[binary-encounter-Bethe (BEB) theory on G0W0 levels//ωB97X-D3(BJ)] gaseous Ir(C2H4)(CO), name: carbonyl(ethylene)iridium (remark: not checked against measurements): electron-impact total ionization cross section (TICS) at 8 eV = 0.0346 Å², electron-impact total ionization cross section (TICS) at 10 eV = 0.874 Å², electron-impact total ionization cross section (TICS) at 12 eV = 2.16 Å², electron-impact total ionization cross section (TICS) at 15 eV = 4.12 Å², electron-impact total ionization cross section (TICS) at 20 eV = 7.52 Å², electron-impact total ionization cross section (TICS) at 30 eV = 12.3 Å²
[binary-encounter-Bethe (BEB) theory on G0W0 levels//ωB97X-D3(BJ)] gaseous MoCpBr, name: bromo(cyclopentadienyl)molybdenum (remark: not checked against measurements): electron-impact total ionization cross section (TICS) at 8 eV = 0.333 Å², electron-impact total ionization cross section (TICS) at 10 eV = 1.27 Å², electron-impact total ionization cross section (TICS) at 12 eV = 3.15 Å², electron-impact total ionization cross section (TICS) at 15 eV = 6.31 Å², electron-impact total ionization cross section (TICS) at 20 eV = 11.3 Å², electron-impact total ionization cross section (TICS) at 30 eV = 17.7 Å²